Calculated properties

We ran B3LYP-D4/C-PCM with no outer waters on the monoanion [CuI2(H2O)]⁻ in water solution (distorted trigonal planar, singlet) and found that its length of the Cu–I bond is 2.538 Å and its length of the Cu–O(aqua) bond is 2.276 Å.